Task: estimate the HSEsol result for a sheet of Sn4Se3Te (remark: doubtful).
Answer: average electron effective mass 0.10 m_0

Q: What does CHGNet 0.3.0 (machine-learned potential) give for ordered Ge0.75Si0.25 (P21/m)?
A: The cell volume per atom is 22.8 Å3/atom.

Task: estimate the r²SCAN result for Al5NAs2Sb2 (R3m) (lattice fixed to that of Ga5NAs2Sb2).
Answer: density of states N(E) averaged over approximately E_F ± 0.2 eV 0.087 states/eV per atom

Q: What does rSCAN give for C2H10N2OS3W (P21/c) (remark: doubtful: it includes the strain energy of another functional's geometry)?
A: The formation energy is -0.50 eV per atom.

Q: What does TM give for Lu3O (P63/mcm)?
A: The cell volume per atom is 21.3 Å3/atom.

Task: estimate the HSE result for VBSe (R-3m) (on the lattice of NbBSe).
Answer: density of states N(E) averaged over approximately E_F ± 0.2 eV 0.192 states/eV per atom

Q: What does r²SCAN give for silicon carbide (I-4)?
A: The calculated min. direct gap is 1.631 eV.
In experiments on SiC (3C, F-43m), the smallest direct gap is 6.0 eV (298 K).

Task: estimate the DFT-LDA result for RuAg3Co2 (P3m1).
Answer: density of states N(E) averaged over approximately E_F ± 0.2 eV 0.998 states/eV per atom, spin polarization near the Fermi level -27.90 % and maximum site-projected spin moment 1.706 μ_B

Task: estimate the optPBE-vdW result for Ta2V4FeIr (Pm) (uniaxially strained by -0.5% along [010]).
Answer: density of states N(E) averaged over approximately E_F ± 0.2 eV 0.720 states/eV per atom

Task: estimate the DFT-LDA result for bunsenite (nickel oxide) (remark: not the ground state).
Answer: magnetic moment 0.00 μB/atom

Task: estimate the GGA-PBEsol result for Fe4PtPdNi2 (Cmmm) (at 5 GPa).
Answer: density of states N(E) averaged over approximately E_F ± 0.2 eV 0.602 states/eV per atom, spin polarization near the Fermi level -42.21 %, maximum site-projected spin moment 2.668 μ_B and m_L (most magnetic element) 0.049 μ_B

Task: estimate the PET-OMat-S (machine-learned potential) result for FeRh4AuGa2 (P4/mmm) (under biaxial strain of -3% in the (001) plane) (remark: doubtful: it relaxed to a cell whose proportions differ from the given one's by over 8%).
Answer: cell volume per atom 14.3 Å3/atom

Q: What does GGA-PBEsol give for Cr7Ga (I4/mmm) (remark: doubtful)?
A: The ρ_calc is 7.726 g/cm3, the avg. NN distance r_NN is 2.438 angstrom, the length of lattice vector a is 4.036 angstrom, the c lattice constant is 11.45 angstrom and the average first-shell bond length around the Cr site is 2.585 angstrom.

Q: What does N12 give for FePt2Ag (P4/mmm)?
A: The formation energy is -0.11 eV per atom.

Q: What does GGA-PBEsol give for Pt2In3 (P-3m1) (uniaxially strained by -1% along [11-20]) (remark: doubtful)?
A: The strain energy E_s is 0.644 meV per atom.

Task: estimate the HSE06+D3 result for WMo2Se4Te2 (P3m1).
Answer: calculated min. direct gap 1.121 eV and direction-averaged hole mass m_h (harmonic mean) 0.693 m_0